Computed values

Formula; Space group; System; expt.; Method; Remark; Result
In₂SnSe₄; R3̄m; -; -; rVV10; -; lowest zone-centre optic mode frequency (negative when imaginary) -27.83 1/cm
Cd₄MgSe₂Te₃; I4̄m2; -; -; WC; -; ΔE_f -0.5 eV/atom
silicon diselenide (SiSe₂); C222₁; -; SiSe2 (phase not stated): band gap 2.4 eV; r²SCAN-L; -; calculated bandgap 2.1 eV
CuSiAsTe; R3m; -; -; SevenNet-0 (machine-learned potential); -; cell volume per atom 24 Å^3/atom
Sn₆Cu₃Ni₂Co; R3̄; -; -; MACE-MPA-0 (machine-learned potential); -; "polycrystalline transverse sound velocity 2.104 km s⁻¹; Debye temperature from elastic constants 266.4 K"
CdZnPt₂Sr; I4̄m2; -; -; r2SCAN; -; "phonon-limited basal-plane resistivity at 300 K 16.92 μΩ·cm; e-ph resistivity at 300 K (I ∥ c) 9.839 μΩ·cm; EPC constant λ 0.301; electronic mean free path at T = 300 K 12.23 nm"
MgCaC₄; Cmmm; -; -; PBEsol; -; calculated bandgap 1.7 eV
Co₄Nb₃TaGe₄; P4̄3m; -; -; LDA; -; "mean electronic dielectric constant ε_∞ 21.59; orientationally averaged refractive index in the long-wavelength limit 4.646; optical anisotropy Δn (n_e − n_o) 0.000"
15R-ZnS; R3m; -; ZnS (sphalerite, F-43m): band gap 3.7 eV (0 K); EV93; -; calculated direct band gap 2.922 eV
CuSc₂Mg₂; I4/mmm; under uniaxial strain of -1.5% in the [100] direction, other dimensions fixed; -; r2SCAN; -; electronic density of states near the Fermi level (within about 0.2 eV) 0.650 states/eV per atom
Mo3Ir; Pm-3n; at 7.5 GPa; -; HSEsol; without LO-TO splitting; maximum zone-center phonon frequency (no LO-TO splitting) 249 1/cm
Li2SnPbBr6; Pm; -; -; SevenNet-0 (machine-learned potential); -; "Γ-point frequency of the computational cell's topmost phonon branch 315.2 1/cm; energy of mixing ΔE_mix (reference states: LiSnBr₃ and LiPbBr₃, both in space group P21/m) -0.133 meV atom⁻¹"
CuZr₄; I4/mmm; -; -; PBEsol; -; "ρλ figure of merit for c-axis transport 26.58 10⁻¹⁶ Ω m²; ν (Hill average) 0.328; longitudinal wave velocity of the polycrystalline aggregate 4.801 km s⁻¹; polycrystalline transverse sound velocity 2.429 km s⁻¹; Debye temperature from elastic constants 298.7 K"
RhNiLa₂Ge₆; Amm2; -; -; MACE-MPA-0 (machine-learned potential); -; "isotropic shear modulus μ (Hill approximation) 44.02 GPa; isotropic Young's modulus in the Voigt–Reuss–Hill (VRH) scheme 114.8 GPa; Γ-point frequency of the computational cell's topmost phonon branch 242.0 1/cm; energy of mixing ΔE_mix (reference states: LaRhGe₃ and LaNiGe₃, both in space group I4mm) -8.279 meV atom⁻¹; ν (Hill average) 0.304; longitudinal wave velocity of the polycrystalline aggregate 4.606 km s⁻¹"
zirconium silicate (ZrSiO₄); P6₃mc; -; -; r2SCAN; -; lowest zone-centre optic mode frequency (negative when imaginary) 15.30 1/cm
ZrMo2O8; Pmn21; +2% uniaxial strain along [010], other dimensions held; -; HSE06; -; calculated bandgap 4.7 eV